DFT results

crystal; symmetry; case; method; remark; result; lab value
Sr₃TiRuO₇ (strontium titanium ruthenium oxide); I4mm, no. 107; neutral strontium vacancy (site 1 of 3), 48-site supercell; r²SCAN; doubtful; "density of states within about 0.4 eV of the Fermi level 0.135 states/eV per atom; spin polarisation near the Fermi level -86.45 %; net spin moment of the cell 10.1 μB"; -
BaFeRhP₂ (barium iron rhodium phosphide); I4̄m2, no. 119; (100) slab, 7.7 Å thick layer; r²SCAN; -; surface energy 1.1 J/m2; -
ordered Cd₀.₅Hg₀.₅Te; Pnma, no. 62; (001) slab, 12.0 Å thick layer; PBEsol; -; "mean distance to the nearest neighbour 2.751 Å; distance between the film's outermost nuclei 10.26 Å; shortest distance between two atoms 2.727 Å"; -
Al₂SSe₂; Imm2, no. 44; (100) slab, 11.4 Å thick layer; SCAN; -; theoretical band gap 2.9 eV; -
Mo-Ir-Rh-Ga compound MoIr₄Rh₂Ga; P4/mmm, no. 123; -; r2SCAN+D3(BJ); -; "density of states within about 0.4 eV of the Fermi level 0.585 states/eV per atom; energy of mixing from MoRh6Ga and MoIr6Ga in the P4/mmm structure -12.42 meV/atom"; -
HgGaSbTe; R3m, no. 160; (112̄0) slab, 4.4 Å thick layer; N12-SX; doubtful: it includes the strain energy of another functional's geometry; surface energy 0.2 J/m2; -
Li2ReBr6; P-31m; sheet, 2 layers; HSE06; not the ground state; ionization energy 7.4 eV; -
CaMgCu; P21/c; (110) surface, 8.3 Å film; HSE06; -; work function 2.9 eV; -
Co-Ni-Cu-Al compound CoNiCuAl; F4̄3m, no. 216; (110) slab, 7.9 Å thick layer; LDA; -; "density of states within about 0.2 eV of the Fermi level 1.050 states/eV per atom; spin polarisation near the Fermi level -34.85 %; largest spin moment on one atom 0.591 μB"; -
Mg₂SiO₄; P3̄m1, no. 164; niobium at the magnesium position (site 2 of 2), on 1 of 12 sublattice sites; HSE06; -; "theoretical widest gap near the Fermi level 4.131 eV; theoretical gap between filled and empty levels 2.101 eV; net spin moment of the cell 3 μB; largest spin moment on one atom 1.712 μB"; undoped Mg2SiO4 (forsterite, Pnma): band gap = 7.8 eV
Hf₂TaS₄Se₂; P3m1, no. 156; yttrium at the tantalum position, on 1 of 4 sublattice sites; PBEsol; -; density of states within about 0.4 eV of the Fermi level 0.206 states/eV per atom; -
W-Mo-Pt compound W₂Mo₇Pt₃; Pm, no. 6; neutral platinum-on-tungsten antisite, 24 atoms per supercell, pure elements as reference; PET-MAD-S 1.6 (machine-learned potential); -; defect formation energy -1.5 eV; -
Sc-Fe-In compound Sc₂FeIn; P4/mmm, no. 123; (110) slab, 6.7 Å thick layer; r²SCAN; -; work function 4.0 eV; -
Sc-Ag-Ga compound Sc₂AgGa; P4/mmm, no. 123; tin at the gallium position, on 1 of 8 sublattice sites; PET-MAD-S 1.6 (machine-learned potential); -; substitution energy 0.2 eV; -
Cr-Pd-Zn compound Cr₂Pd₉Zn; P4/mmm, no. 123; titanium at the chromium position, on 1 of 8 sublattice sites; PBEsol; not the ground state; "lattice constant a 3.840 Å; lattice constant c 11.54 Å; mean distance from the doped site to its 12 nearest neighbours 2.711 Å; change in volume per atom 0.301 %"; -
La-Pt-Pd-Ga compound LaPtPdGa₂; Cmme, no. 67; silver at the platinum position, on 1 of 6 sublattice sites; r²SCAN; -; substitution energy 1.9 eV; -
YCrO₃ (yttrium chromium oxide); Pnma, no. 62; -; r²SCAN; not the ground state; energy of formation -3.2 eV/atom; -
Mg2Pd9In; P4/mmm; neutral Mg-on-Pd antisite (site 3 of 4), 24-atom cell; r²SCAN; -; density of states within about 0.4 eV of the Fermi level 0.680 states/eV per atom; -
HfZr₂Ti₃N₆ (hafnium zirconium titanium nitride); P2/m, no. 10; boron at the nitrogen position (next to 4 Ti and 2 Zr), on 1 of 12 sublattice sites; HSE06; -; density of states within about 0.4 eV of the Fermi level 0.308 states/eV per atom; -
ordered AlP₀.₄Sb₀.₆; I4̄m2, no. 119; -; PBEsol; -; "elastic constant C13 48.48 GPa; elastic constant C33 93.78 GPa; elastic constant C44 42.33 GPa; Poisson's ratio (Hill average) 0.276; Vickers hardness (empirical estimate) 5.114 GPa; longitudinal speed of sound in a polycrystal 5.455 km/s"; -
Zr₃Nb₂CN₄; Cm, no. 8; hafnium at the niobium position (next to 3 C and 3 N), on 1 of 6 sublattice sites; r2SCAN+SOC; -; substitution energy -1.2 eV; -
Sr2PdNi3Sn4; P-4m2; neutral Sn interstitial, 30-atom cell; HSEsol; -; density of states within about 0.4 eV of the Fermi level 0.401 states/eV per atom; -
W-Al compound WAl; P4/nmm, no. 129; -; HSE06; -; "density of states within about 0.2 eV of the Fermi level 0.298 states/eV per atom; mean Fermi velocity 6.627 10⁵ m/s"; -
Ru-Co-Al compound Ru₂CoAl₂; I4/mmm, no. 139; (001) slab, 14.0 Å thick layer; LDA; -; work function 3.4 eV; -